* reaction Ru(EtCp)(dmpd)* → Ru(dmpd)* + (EtCp)* on Ru(0001) precovered with 0.6 (EtCp) per nm², 1.59 nm² cell, dmpd: 2,4-dimethylpentadienyl: harmonic transition-state theory on r2SCAN+rVV10//rev-vdW-DF2 (remark: the same calculation in rev-vdW-DF2 missed its lab check on clean surfaces' barriers; any barrier to entering the layer is left out; DFT didn't follow the whole path; the saddle is mainly another motion than the bond's breaking; may be too fast, as any rise to the separated fragments isn't counted) decadic logarithm of the reactive sticking coefficient at 300 °C in the absence of blocking by the layer -0.2
* the reaction NH3* → NH2* + H* on Ir(111) precovered with 1.9 (MeCp) per nm², 1.61 nm² cell: harmonic transition-state theory on optB88-vdW//rev-vdW-DF2 (remark: the same calculation in rev-vdW-DF2 missed its lab check on clean surfaces' barriers; any barrier to entering the layer is left out) decadic logarithm of the reactive sticking coefficient at 300 °C in the absence of blocking by the layer -4.0